With r2SCAN+rVV10 shifted to the HSE06 gap, we obtain for orthorhombic Bi2 Ra2 Zn1 (Ibam, #72) a zero-frequency electronic refractive index of 3.60, a high-frequency relative permittivity of 12.9, a real part of the complex refractive index at 589 nm of 3.94, a Δn (long-wavelength limit) of 0.267, a birefringence at 589 nm of 0.194 and a direct absorption onset at α = 1 μm⁻¹ of 0.86 eV.

With r2SCAN shifted to the HSE06 gap, we obtain for NaLuAs2O7 (C2) a zero-frequency electronic refractive index of 1.70, a high-frequency relative permittivity of 2.89, a real part of the complex refractive index at 589 nm of 1.72, a Δn (long-wavelength limit) of 0.022, a birefringence at 589 nm of 0.021 and an Abbe number of 53.

Calculations on tetragonal Ba1 Pb1 Se1 Te1 (P4/mmm, #123) with r2SCAN shifted to the HSE06 gap + SOC yield a zero-frequency electronic refractive index of 3.80, a high-frequency relative permittivity of 14.4, a real part of the complex refractive index at 589 nm of 4.31, a Δn (long-wavelength limit) of 0.846, a birefringence at 589 nm of 0.250 and a direct absorption onset at α = 1 μm⁻¹ of 0.60 eV.

Calculations on rhombohedral F6 Mg1 Os1 (R-3, #148) with r2SCAN shifted to the HSE06 gap yield a zero-frequency electronic refractive index of 1.57, a high-frequency relative permittivity of 2.46, a real part of the complex refractive index at 589 nm of 1.61, a Δn (long-wavelength limit) of 0.016, a birefringence at 589 nm of 0.038 and a direct absorption onset at α = 1 μm⁻¹ of 2.33 eV.